Calculated properties

PBE predicts that C4 Ge1 Si5 (space group I-4) has a lattice constant a of 7.272 Å, a lattice constant c of 4.625 Å, a density of 3.546 g/cm³, a mean distance to the nearest neighbour of 1.960 Å, a shortest distance from Ge to its first shell of neighbours of 2.270 Å and a longest distance from Ge to its first shell of neighbours of 2.270 Å.
MACE-MPA-0 (machine-learned potential) gives Pt1 Si1 V1 (space group F-43m) a bulk modulus of 189 GPa.